PbI2 (lead iodide), 2D sheet by rSCAN → electron affinity 3.9 eV
Sn3S4Se2, sheet by r²SCAN → electron affinity 5.2 eV
TiCl3 (titanium chloride), 2D sheet, +4% uniaxial strain along the shortest lattice vector, other dimensions fixed by r²SCAN → electron affinity 5.2 eV
WMoS3Se, 2D sheet by optB86b-vdW (remark: doubtful) → electron affinity 4.4 eV
Sb2S3, 2D sheet, uniaxial strain of +1.6% parallel to the shortest primitive vector by HSE06@PBE → electron affinity 4.0 eV
Cd2SSe, sheet by PBEsol (remark: doubtful) → electron affinity 4.6 eV
ScAlCl6, sheet by r²SCAN → electron affinity 4.1 eV
NbSe2Cl2, 2D sheet, +2% in-plane uniaxial strain perpendicular to the shortest lattice vector by PBEsol → electron affinity 4.2 eV